Crystal & Space group & Functional & Shortest Os–O bond length [Å] & Shortest Ru–O bond length [Å] & Shortest Rb–O bond length [Å] \\
\hline
RbRuOsO6 & No. 74 & r2SCAN & 1.87 & 1.89 & 3.11 \\